We ran PBEsol on tetragonal F₃InTl in No. 139 and found that its formation enthalpy is -2.1 eV atom⁻¹. We ran r2SCAN on trigonal Au₂Pt in No. 164 and found that its formation enthalpy is 0.0 eV atom⁻¹. When trigonal Al₃Cu₃Ir₂ in No. 156 is calculated with r2SCAN, the formation enthalpy is -0.4 eV atom⁻¹. When hexagonal Al₂C in No. 194 is calculated with vdW-DF-C09, the formation enthalpy is 0.0 eV atom⁻¹.